Calculated properties

Sn4SbP2 (R-3m) by DFT-r2SCAN -> calculated band gap Eg 0.0 eV
Ag3Te (P63/mmc), (10-10) surface, 10.7 Å film by DFT-PBEsol -> surface energy σ 0.4 J m-2
Cs2HfBrCl4I (I4mm) by DFT-HSE06 -> volume per atom 37 Å³ per atom
Mo3NbC2N2 (P-6m2), neutral vacant molybdenum site (next to 3 C and 3 N), relative to the pure elements, supercell of 32 atoms by DFT-r2SCAN -> energy of formation 3.6 eV
ordered In0.5Ga0.5Se (P3m1), 2D form, thickness of 3 layers by rev-vdW-DF2 -> hole conductivity effective mass (directional harmonic mean) 1.692 m_0
Al2Zr2Si2C5 (R-3m) by DFT-HSE06 -> C33 320.7 GPa, C44 162.4 GPa, VRH Poisson's ratio 0.209
φ-In2Ag (I4/mcm), niobium-on-indium substitution, sublattice concentration 1/16 by DFT-HSE06 -> density of states within about 0.4 eV of the Fermi energy 0.402 states/eV per atom
BiBaLi (P4/nmm) by DFT-r2SCAN (remark: doubtful: it includes the strain energy of another functional's geometry) -> E_f -1.0 eV per atom
Au3RbSe2 (P-3m1) by MS2 -> calculated band gap Eg 1.8 eV
zinc-blende BeSe (F-43m), Si substituting for Se, 1 in 27 by DFT-HSE06 -> calculated widest DOS gap near the Fermi level EF 1.603 eV, calculated gap between the highest occupied and lowest unoccupied levels 0.000 eV, net μ_spin per cell 2 μB, maximum local spin moment 0.505 μB; vs observed: undoped BeSe (adamantine, F-43m): band gap 4.3 eV (300 K)
BaAuSn3 (I4mm) by r2SCAN+SOC -> density of states within about 0.4 eV of the Fermi energy 0.287 states/eV per atom
Mg3IrAu2 (P4/mmm), (110) surface, 8.8 Å film by PET-OMat-S (machine-learned potential) -> surface energy σ 1.1 J m-2
Ti3Sn (Pm-3m), Cu substituting for Ti, 1 in 24 by DFT-PBEsol -> substitutional energy 0.4 eV
WV2Ge6 (C222) by DFT (LDA) (remark: doubtful: it includes the strain energy of another functional's geometry) -> E_f -0.2 eV per atom
Sn2AgPdBa (Cmme), iron-on-palladium substitution, sublattice concentration 1/6 by DFT-r2SCAN -> density of states within about 0.4 eV of the Fermi energy 0.491 states/eV per atom, spin polarisation near the Fermi level -2.94 %, net μ_spin per cell 2.828 μB, maximum local spin moment 3.020 μB
Rh5Si2Ge (Pbam) by DFT-r2SCAN -> E_f -0.7 eV per atom
LiTaIrAl (F-43m), (110) surface, 15.1 Å film by DFT-HSE06 -> work function φ 3.8 eV
ordered CdSe0.25Te0.75 (Cm) by PET-OMAD-S (machine-learned potential) -> volume per atom 33 Å³ per atom
Al4ZnAg3Sr2 (C222), magnesium-on-silver substitution (4-fold site), sublattice concentration 1/9 by AM05 -> density of states within about 0.4 eV of the Fermi energy 0.467 states/eV per atom
ordered CsBaAs0.5Sb0.5 (P4mm) by DFT-HSE06 -> volume per atom 50 Å³ per atom
AlAg2Y(110) surface (Fm-3m), 7.1 Å slab by DFT-HSE06 -> density of states within about 0.2 eV of the Fermi energy 0.445 states/eV per atom
Pt3Pd2Te (C2/m) by optB88-vdW -> calculated band gap Eg 0.0 eV
Ge4Sb2Te7 (R-3m), neutral Te-on-Sb antisite, 52-atom cell, from the pure elements by rVV10 -> energy of formation 1.0 eV
AlGaNSb (Cc) by MACE-MPA-0 (machine-learned potential) (remark: without LO-TO splitting) -> maximum zone-center phonon frequency (no LO-TO splitting) 504 cm^-1
MoPd2 (Cmcm), (100) surface, 12.3 Å film by r2SCAN+SOC -> calculated band gap Eg 0.0 eV
In2Rh(111) surface (Fm-3m), 14.5 Å slab by DFT-r2SCAN -> surface energy σ 0.9 J m-2
BiMoTi2 (P4/mmm), neutral antisite molybdenum on the titanium sublattice, simulation box of 32 atoms by TM -> density of states within about 0.4 eV of the Fermi energy 0.752 states/eV per atom
La2RhBi4 (P-4m2), neutral Bi vacancy (site 3 of 3), 28-atom cell by DFT-r2SCAN -> density of states within about 0.4 eV of the Fermi energy 0.649 states/eV per atom
Ir3La2MgGe4 (P-4m2), cadmium-on-magnesium substitution, sublattice concentration 1/4 by r2SCAN+SOC -> density of states within about 0.4 eV of the Fermi energy 0.541 states/eV per atom
CuIr2Sc3(110) surface (P4/mmm), 8.9 Å slab by DFT-HSE06 (remark: doubtful: it includes the strain energy of another functional's geometry) -> surface energy σ 1.7 J m-2
InCrHf2(110) surface (P4/mmm), 6.9 Å slab by TASK -> density of states within about 0.2 eV of the Fermi energy 0.553 states/eV per atom, spin polarisation near the Fermi level -30.40 %, maximum local spin moment 3.622 μB
CoTi2S4 (C2/m), (001) surface, 10.2 Å film by DFT-HSE06 -> calculated band gap Eg 0.0 eV